First-principles data

MoCl5 on non-crystalline Si3N4 with surface densities of 4.3 NH2 and 4.3 NH per nm² (intact molecule, surface coverage 0.86 nm^-2) was studied in HSE06-D3//r²SCAN+rVV10 (remark: not checked against measurements; one small patch, and a learned potential made the glass; the surface is metastable, as it has a lower form), where its adsorbate binding energy Eb (more negative = stronger binding) equals -1.81 eV.